{"compound": "ScZr₄Os₅ (121)", "space_group": "#83", "method": "r2SCAN meta-GGA", "surface formation energy [J m-2]": 2.66}